Simulation summary

## CsCl-type ScAl, Ta substituting for Sc (Ta_Sc), sublattice concentration 1/16
r²SCAN results
substitution energy: 1.49 eV

## MgAl₂O₄ in R3m, rhombohedral, F substituting for O (F_O) (site 2 of 4), sublattice concentration 1/16
PBE+D4 results
remark: doubtful: it includes the strain energy of another functional's geometry
substitution energy: 2.77 eV

## ordered Cd₀.₅Hg₀.₅Se₀.₂₅Te₀.₇₅ in R3m, rhombohedral, In substituting for Hg (In_Hg) (next to 4 Te), sublattice concentration 1/8
PBE+D3 results
remark: doubtful: it includes the strain energy of another functional's geometry
substitution energy: -0.41 eV

## NbMoS4 in P-6m2, Sc substituting for Nb, 1 in 4
PBE+D3(BJ) results
substitution energy: 0.06 eV